Simulation summary

## reaction NiCl2* → NiCl* + Cl* on Ni-terminated δ-Ni2Si(100) (axes b < a < c) precovered with 5.7 Cl per nm², 1.05 nm² surface supercell
RPBE//rev-vdW-DF2 results
remark: this method puts whole depositions too far uphill; an adsorbed state may be short-lived; it may split as it lands
reaction energy relative to isolated adsorbed species, without coadsorbate interactions: -0.18 eV

## [Hf(C2O4)3(H2O)2]2− in water, square antiprismatic, singlet, ligand bound by 6 carboxyl O; ligand, in any protonation state: oxalate
B3LYP-D4/C-PCM with no outer waters results
highest harmonic frequency: 3822 cm⁻¹

## gaseous Zr(NMe2)3(SMe), name: tris(dimethylamido)(methanethiolato)zirconium
binary-encounter-Bethe (BEB) theory on G0W0 levels//ωB97X-D3(BJ) results
remark: not checked against measurements
total EI cross section (50 eV): 37.8 Å²
total EI cross section (70 eV): 39.4 Å²
total EI cross section (100 eV): 37.9 Å²
total EI cross section (200 eV): 29.6 Å²
total EI cross section (500 eV): 17.1 Å²
total EI cross section (1000 eV): 10.3 Å²

## regular Si-Si bond with added H and OH near the interface of SiO2 on Si(001) (model 3), d_int = 1.6 Å (in Si, from interface #1)
TASK results
remark: one site in one model; one charge is only metastable; a lower structure may be missing; its depth differs with its charge; the same calculation in HSE06 missed its lab check
Et − Ev (+2/0), Si: -0.26 eV

## gas-phase abstraction Ir(Me-amd)(CO)2 + CH3 → Ir(CH3NC(CH3)NCH2)(CO)2 + CH4, Me-amd: N,N'-dimethylacetamidinate
ωB97M-V//ωB97X-D3(BJ) results
remark: this method missed its lab check on transition metals' reaction enthalpies
heat of reaction ΔH at 298 K: -73.6 kJ/mol
ΔG of reaction at 100 °C and 1 bar: -65.4 kJ/mol
ΔG of reaction at 200 °C and 1 bar: -63.8 kJ/mol
ΔG of reaction at 300 °C and 1 bar: -62.2 kJ/mol
ΔG of reaction at 400 °C and 1 bar: -60.6 kJ/mol

## (101) surface of α-cristobalite SiO2 with 4.9 Q³ silanols/nm², band of the O-H stretch of hydrogen-bonded OH bonded to Si (the higher in wavenumber of 2 such; one mode per cell) at the reacting site before the step Zr-O-H* + HfCl4 → Zr-O-HfCl3* + HCl (earlier: ZrCl4 binds at O-H and loses Cl as HCl, then H2O replaces the grafted group's Cl with OH, releasing HCl (three times)), 1.6 nm² supercell
DFT (PBEsol) results
remark: such values missed their lab check in r2SCAN+rVV10
harmonic wavenumber: 3115 cm⁻¹

## bixbyite indium oxide, complex of a H interstitial defect and C on the O site, charge 0, spin 1/2, about C1 symmetry, nucleus: In with 5 O at 2.15 to 2.26 Å, 1 C at 2.16 Å and 1 H at 2.41 Å, 2.16 Å from the atom with the most spin
PBEsol on HSE06 geometries results
remark: this charge is never the stable one
e²Qq/h of ¹¹⁵In: -283 MHz
N↑ − N↓ in the atom's Voronoi cell: 0.012 electrons

## bare W(110), ordered monolayer of the carboxylic acid C12H24O2 (R-COOH → RCOO* + ½ H2, R = undecyl)
BEEF-vdW on rev-vdW-DF2 geometries results
remark: this kind of calculation missed its lab check; at one density or more, a carboxylate has bent over, and binds through its carbon too
grafting density σ with minimum energy per molecule (σ = 3.54, 4.04 or 4.72): 3.54 molecules/nm²

## beta-Ga2O3 (space group C2/m), N on O's site next to a vacancy of O, on the O site with 4 Ga neighbours at a mean 2.01 Å and the O site with 4 Ga neighbours at a mean 2.01 Å, net spin 1 μB at charge +2 and 0 μB at charge +1, in a metastable form at charge +2
DD-r2SCAN + one-dimensional multiphonon theory with HSE06 coupling results
remark: the host also self-traps holes; from an extrapolated curve; the repulsion is overstated; such values missed their lab check badly, and real capture can be far faster
direct multiphonon hole capture cross-section at 300 K, charge state +1: 5.7e-20 cm²

## the aqueous cleavage of the Si-H bond of SiH(SiH3)F-H (a cluster model of silicon) by water, 3 further explicit waters, in pure water, associative path
PBE0-D3(BJ)/SMD//B3LYP-D4 results
remark: this method missed its lab check; the change with temperature is unreliable
common logarithm of the transition-state theory (TST) rate per bond per second in pure water at 80 °C: 2.7
common logarithm of the transition-state theory (TST) rate per bond per second in pure water at 160 °C: 3.2

## Ti adatom on bare InP(110)
HSE06+D3(BJ)//r2SCAN+rVV10 results
remark: the same calculation in r2SCAN+rVV10 missed its lab check on metal adatoms; the adatom is metastable, as it's lower once it enters or rearranges the surface; it lies within the top layers, so is no ordinary adatom
adatom adsorption energy, E_ads = E(slab+atom) − E(slab) − E(atom): -3.608 eV

## wurtzite gallium nitride, complex of Li on the Ga site and In on the Ga site, charge 0, spin 1, about C1 symmetry, nucleus: Li with 4 N at 1.91 to 2.26 Å, part of the defect, 2.26 Å from the atom with the most spin
PBEsol on HSE06 geometries results
⁷Li isotropic hyperfine coupling constant: -5.29 MHz
anisotropic ⁷Li hyperfine constant b (A∥ = a + 2b): -0.69 MHz
⁷Li quadrupolar coupling constant CQ: 0.28 MHz
N↑ − N↓ in the atom's Voronoi cell: 0.038 electrons

## β-Si3N4(0001) with 6.0 Si-H and 6.0 NH per nm², etch step (*N)2(*NH)SiH + HF(g) → (*N)(*NH)SiHF + *NH (HF breaking the Si-N back bond (to *N)), 1.50 nm² cell
r2SCAN+rVV10 results
length of the new silicon–fluorine bond in the reaction product: 1.61 Å
length of the new nitrogen–hydrogen bond in the reaction product: 1.01 Å

## amorphous In-Ga-Zn-O (In:Ga:Zn = 1:4:1), O atom (neighbours Ga at 1.79 Å (which has 3 O), Zn at 1.92 Å (4 O), In at 2.22 Å (6 O); 2.28 Å from the defect) at an O vacancy holding one H (charge +1; as H on metal; the missing O was bonded to 1 In, 1 Ga and 1 Zn; nearest metals Ga at 1.9 Å, In at 2.1 Å, Zn at 2.2 Å, Ga at 3.5 Å and Zn at 3.6 Å)
LAK ΔSCF on r2SCAN geometries results
remark: not checked against measurements; a learned potential made the glass; without the cell's charged background, about 0.2 eV higher per unit of positive charge
core-electron binding energy shift ΔCEBE of O 1s from the O mean in the defect-free film: -0.55 eV

## thermal atomic layer deposition of nickel on Ni(111) from allyl(cyclopentadienyl)nickel and then CH3CH2OH, doses: 10 Pa for 2 s then 100 Pa for 10 s, with 5 s purges
a mean-field microkinetic model on optB88-vdW//rev-vdW-DF2 (worse than guessing on published processes) results
remark: this model missed its lab check; the model has no sink for the precursor's carbon, so any that stays limits growth; no growth of Ni, with solid C favoured; that may be false, as this functional puts deposition too far uphill
net areal density of Ni atoms added per cycle at 100 °C: 0.00 atoms/nm²
net areal density of Ni atoms added per cycle at 200 °C: 0.00 atoms/nm²
net areal density of Ni atoms added per cycle at 300 °C: 0.00 atoms/nm²
net areal density of Ni atoms added per cycle at 400 °C: 0.011 atoms/nm²

## a single Ga adatom on Co(0001)
RPBE results
remark: the same calculation in r2SCAN+rVV10 missed its lab check on barriers
minimum activation energy for surface diffusion by hopping: 0.041 eV

## indium gallium zinc oxide (space group R3m), P on the O site, RTA at 300 K, ordered model, O site with 3 Ga and 1 Zn neighbors, q = -1, defect density 1e20 cm⁻³, without phonon-carrier scattering
PBEsol (partly with r2SCAN force constants) + T-matrix and Boltzmann transport results
remark: the same calculation in r2SCAN missed its lab check on dopants that give free carriers; the defect's scattering is probably a little low; the real, disordered material conducts heat much less well
Λph at 50% cumulative κph: 230 nm

## clean anatase TiO2(101) surface, O atom (bonded to C, and to Ti of the surface; one of 2 alike) of intact adsorbed W(CO)6, θ = 0.86 nm⁻²
r2SCAN+rVV10 results
O–C bond length: 1.15 Å
O–Ti bond length to the surface: 2.57 Å
height along the surface normal, measured from the adsorbate-free slab's topmost heavy atom: 1.6 Å

## Ni(EtCp)2 adsorbed on Ni/Si-terminated NiSi(010) (axes b < a < c)
rev-vdW-DF2 results
remark: this method missed its lab check
adsorption energy (negative values indicate binding): -2.39 eV
formation energy, ΔE_form, using solid Ni, CH4 gas and H2 gas as references: 12.73 eV

## •Ge≡Si3 dangling-bond center close to the SiO2/relaxed Si0.75Ge0.25(001) interface, 0.5 Å into the Si0.75Ge0.25 from interface 2, total charge 0, reaction: Ge• + HF → Ge-F + H
DFT (r2SCAN) results
remark: one path at one site in one model; the released atom ends up bonded, not free; not checked against measurements
IS energy referenced to the separated reactants, neutral dangling bond and gas-phase HF: -0.17 eV
energy of the transition state with respect to the neutral dangling bond plus free HF: 1.09 eV

## Ag segregated to the coincidence interface between Mo(110) and N-terminated wurtzite AlN(000-1), area per solute 0.84 nm², supercell with 6:5 surface cells, rotation angle 19.5°, in-plane strains in AlN of 1.4% and -0.6%
DFT (r2SCAN) results
remark: this method missed its lab check; an idealized interface, with no sites tried inside the AlN; includes a transfer of charge that parted faces wouldn't have
Rice-Wang embrittlement energy per solute atom, signed negative for embrittlers and positive for cohesion enhancers, solute ending up on the AlN fracture surface: -0.77 eV
segregation-induced change in W_sep per unit area (solute staying on the AlN fracture surface): -0.15 J/m²

## La_i in amorphous Ti38B25N37, largest interstitial voids as initial sites, relaxed, arithmetic mean over sites
DFT (r2SCAN) results
remark: a learned potential made the glass
QTAIM charge of La at the saddle point of the hop with the smallest migration barrier: 1.59 e
Bader volume of La at the transition state of the easiest hop: 19.6 Å³
local moment on the La atom at the top of the lowest migration barrier: 0 Bohr magnetons
distance from La to its nearest atom at the easiest hop's saddle: 2.38 Å

## zinc-blende CdTe (space group F-43m), Ti on Cd's site, net spin 1 μB at charge +1 and 2 μB at charge 0
HISS results
remark: this method missed its lab check
(+/0) level relative to the valence band maximum: 0.58 eV
(+/0) level's depth below the conduction band minimum: 1.27 eV

## amorphous In-Ga-Zn-O (In:Ga:Zn = 3:2:1), O atom (bonded to 2 In, 1 Ga and 1 Zn; 3.89 Å from the defect) at an O vacancy (charge +2; the missing O was bonded to 2 In, 1 Ga and 1 Zn; nearest metals Ga at 2.0 Å, In at 2.1 Å, Zn at 2.2 Å, In at 2.2 Å and In at 3.4 Å)
LAK on r2SCAN geometries results
remark: such values missed their lab check; a learned potential made the glass
¹⁷O quadrupole coupling constant (C_Q): -3.07 MHz